Computed values

According to scalar-relativistic r2SCAN, an isolated pair of neutral P and Te atoms (lowest electronic state found, spin-unrestricted) has a net number of unpaired electrons at 1.3 Å of 1, a net number of unpaired electrons at 1.4 Å of 1, a net number of unpaired electrons at 1.5 Å of 1, a net number of unpaired electrons at 1.6 Å of 1, a net number of unpaired electrons at 1.8 Å of 1 and a net number of unpaired electrons at 2 Å of 1.